Calculated properties

formula & case & method & remark & result \\
\hline
clean amorphous InGaZnO4 & surface Ga atom (bonded to 4 O, and to F of the adsorbate; 0.9 Å below the adsorbate-free surface's top heavy atom) beside reacted XeF2 (split into Xe (on Zn) and 2 × F (on Ga)), coverage 0.86 per nm² & HSE06 ΔSCF on r2SCAN+rVV10 geometries & its lab check passed, but had no case like this; one small patch, and a learned potential made the glass; its calibration, in a metal, may not carry over; other products may be lower & Ga 2p3/2 XPS binding energy referred to the vacuum level of the surface before adsorption and calibrated to a single measured peak 1123.96 eV \\
OH-terminated β-Ga2O3(010) with 5.8 terminal and 5.8 bridging hydroxyls per nm² & surface Ga atom (bonded to 4 O; 1.6 Å below the surface's top heavy atom; one of 4 alike) & PBEsol ΔSCF on r2SCAN+rVV10 geometries & its lab check passed, but had no case like this; its calibration, in a metal, may not carry over & E_B(Ga 2p3/2) (E_vac = 0, calibrated to one experimental line) 1122.30 eV \\
bare GaN(10-10) surface & surface Ga atom (bonded to 3 N, and to Cl of the adsorbate; 0.1 Å below the adsorbate-free surface's top heavy atom) beside reacted SiH2Cl2 (split into ClH2Si (on Ga and N) and Cl (on Ga)), coverage 1.01 per nm² & HSE06 ΔSCF on r2SCAN+rVV10 geometries & its lab check passed, but had no case like this; its calibration, in a metal, may not carry over; other products may be lower & Ga 2p3/2 XPS binding energy referred to the vacuum level of the surface before adsorption and calibrated to a single measured peak 1121.99 eV \\
clean (100) surface of silicon with p(2×2) ordering of buckled dimers & Ga atom (bonded to 3 Cl, and to Si of the surface) of intact adsorbed GaCl3, coverage 0.85 per nm² & r2SCAN ΔSCF on r2SCAN+rVV10 geometries & its lab check passed, but had no case like this; partly dissociated, with a bond stretched by over 18%; its calibration, in a metal, may not carry over; at best metastable, as a reacted form is lower; less sure, as electrons probably drifted into a level that the hole pulls down & Ga 2p3/2 XPS binding energy referred to the vacuum level of the surface before adsorption and calibrated to a single measured peak 1123.39 eV \\
bare GaAs(110) & surface Ga atom (bonded to 3 As, and to O of the adsorbate; 0.4 Å below the adsorbate-free surface's top heavy atom) beside intact adsorbed acetylacetone (enol), coverage 0.74 per nm² & r2SCAN ΔSCF on r2SCAN+rVV10 geometries & its lab check passed, but had no case like this; its calibration, in a metal, may not carry over & Ga 2p3/2 XPS binding energy referred to the vacuum level of the surface before adsorption and calibrated to a single measured peak 1122.02 eV \\
α-cristobalite SiO2(101) surface with 4.9 single silanol groups per nm² & Ga atom (in CH4GaO; bonded to O and C, and to 2 O of the surface) of the adsorbed product of the step O-GaMe2* + H2O → O-GaMe(OH)* + CH4 (earlier: GaMe3 binds at O-H and loses Me as CH4), coverage 0.61 per nm² & HSE06 ΔSCF on r2SCAN+rVV10 geometries & its lab check passed, but had no case like this; its calibration, in a metal, may not carry over; the product may have lower forms & Ga 2p3/2 XPS binding energy referred to the vacuum level of the surface before adsorption and calibrated to a single measured peak 1123.73 eV \\
hydroxylated alpha-phase Al2O3 (0001) with 15.3 × 10¹⁴ bridging OH groups per cm² & Ga atom (bonded to 3 C, and to O of the surface) of intact adsorbed GaMe3, coverage 0.73 per nm² & HSE06 ΔSCF on r2SCAN+rVV10 geometries & its lab check passed, but had no case like this; its calibration, in a metal, may not carry over & Ga 2p3/2 XPS binding energy referred to the vacuum level of the surface before adsorption and calibrated to a single measured peak 1120.93 eV \\
bare GaSb(110) surface & - & PBEsol ΔSCF on r2SCAN+rVV10 geometries & the substrate's Ga line converged slowly; its calibration, in a metal, may not carry over & interior Ga 2p3/2 BE (depth ≈ 5 Å, vs. E_vac, one-point calibration to experiment) 1121.41 eV \\
bare NiAl(110) surface & Ga atom (in C4H10Ga; bonded to 2 C, and to 2 Ni and Al of the surface) of reacted GaEt3 (split into C4H10Ga (on Al and Ni) and C2H5 (on Al and Ni)), coverage 1.08 per nm² & RPBE ΔSCF on r2SCAN+rVV10 geometries & its lab check passed, but had no case like this; its calibration, in a metal, may not carry over; other products may be lower & Ga 2p3/2 core-level binding energy (CLBE, Fermi-level reference, aligned to one measured peak) 1116.06 eV \\